First-principles data

- In5GaP3As3 (space group Pm), Mg substituting for In (site 2 of 5), 1 in 10: DFT-PBEsol (remark: doubtful) net spin magnetisation per cell 0.312 Bohr magnetons, maximum atom-resolved spin moment 0.040 Bohr magnetons
- KInTe2 (space group I4/mcm), neutral antisite tellurium on the indium sublattice, 32 atoms/cell: r²SCAN+rVV10 net spin magnetisation per cell 1 Bohr magnetons, maximum atom-resolved spin moment 0.318 Bohr magnetons
- SrPdF6 (space group R-3), neutral H interstitial, 32-atom cell: DFT-r2SCAN net spin magnetisation per cell 1 Bohr magnetons, maximum atom-resolved spin moment 0.652 Bohr magnetons
- CuCoNiO4 (space group Imma), neutral copper vacancy defect, 28 atoms/cell: HISS net spin magnetisation per cell 1 Bohr magnetons, maximum atom-resolved spin moment 0.956 Bohr magnetons